Simulation summary

IrCl2(OH) + Cl⁻ channel of DEA to gaseous IrCl3(OH) / PBE0-D3(BJ)//ωB97X-D3(BJ) (remark: not checked against measurements; a ground state's spin is unsure) / thermochemical threshold E_th(0 K) -1.00 eV
gas-phase dissociative electron attachment e⁻ + AgCl(PMe3) → Ag(PMe3) + Cl⁻ / r2SCAN-D4//ωB97X-D3(BJ) (remark: not checked against measurements) / thermochemical threshold E_th(0 K) 1.01 eV